DFT results

Fe2Ni12GaGe (I4/mmm, No. 139) was studied in r²SCAN (remark: doubtful: it includes the strain energy of another functional's geometry), where its E_f equals -0.2 eV atom⁻¹.
In4BNP4 (R3m) was studied in r²SCAN, where its E_f equals 0.0 eV atom⁻¹.
Within SCAN, Cs3Na3Sb2 (P3m1, No. 156) (remark: doubtful: it includes the strain energy of another functional's geometry) is found to have an E_f of -0.5 eV atom⁻¹.
Mo2Re2SSe7 (Cm) was studied in LDA (remark: doubtful: it includes the strain energy of another functional's geometry), where its E_f equals -0.5 eV atom⁻¹.
MoSi2 (Cmcm, No. 63) was studied in RPA@r2SCAN, where its E_f equals -0.1 eV atom⁻¹. When MoSi2 (I4/mmm) is measured, the formation enthalpy is -131.4 kJ/mol (298 K).
Within HSE06, Fe4Co6MnPd5 (P-1, No. 2) (remark: doubtful: it includes the strain energy of another functional's geometry) is found to have an E_f of -0.2 eV atom⁻¹.
Within HSE06, Zr6ZnBi2 (P-62m, No. 189) is found to have an E_f of -0.4 eV atom⁻¹.
Within r²SCAN, ZrGaSn2 (I4/mmm) is found to have an E_f of -0.2 eV atom⁻¹.
La4Se3 (R-3m, No. 166) was studied in r2SCAN+rVV10, where its E_f equals -1.9 eV atom⁻¹.
Within BLYP, Hf4RuN4 (I4/m, No. 87) (remark: doubtful: it includes the strain energy of another functional's geometry) is found to have an E_f of -1.4 eV atom⁻¹.
Ge6PbSe8 (R-3, No. 148) was studied in r2SCAN+rVV10, where its E_f equals -0.2 eV atom⁻¹.
Within SevenNet-l3i5 (machine-learned potential), ZnCdSe4 (P2_1/c, No. 14) is found to have an E_f of -0.3 eV atom⁻¹.